DFT results

At the B3LYP-D4/C-PCM level, the first transition state in the aqueous cleavage of the Ge-Ge bond of GeH(OH)2-GeH3 (a cluster model of germanium) by OH⁻ with N(CH3)4⁺ (3 further explicit waters, etchant at 1 mol/L, its parts already together, associative path; at this point: Ge-O forms and 2 H transfers) shows a Ge–Ge distance to the leaving group of 2.430 Å, an imaginary frequency magnitude of 775 cm⁻¹, a length of the forming Ge–O bond of 2.433 Å and a forming bond–leaving group bond angle of 82 degrees.

According to B3LYP-D4/C-PCM, the intermediate in the aqueous cleavage of the Ge-Ge bond of GeH2(GeH3)-GeH3 (a cluster model of germanium) by OH⁻ (4 further explicit waters, etchant at 1 mol/L, direct path with no adduct; at this point: with the bond broken and a new group on the center) has a Ge–Ge distance to the leaving group of 4.449 Å, an interatomic distance between Ge and O in the new bond of 1.840 Å and an angle of the new bond relative to the bond to the leaving group of 43 degrees.

According to B3LYP-D4/C-PCM, the first intermediate in the aqueous cleavage of the Ge-Ge bond of Ge(GeH3)(OH)2-GeH3 (a cluster model of germanium) by OH⁻ (2 further explicit waters, etchant at 1 mol/L, associative path; at this point: adduct) has a Ge–Ge distance to the leaving group of 2.448 Å.

At the B3LYP-D4/C-PCM level, the second transition state in the aqueous cleavage of the Ge-Ge bond of Ge(GeH3)(OH)2-GeH3 (a cluster model of germanium) by OH⁻ (6 further explicit waters, etchant at 1 mol/L, associative path; at this point: Ge-Ge breaks) shows a Ge–Ge distance to the leaving group of 3.245 Å and an imaginary frequency magnitude of 65 cm⁻¹.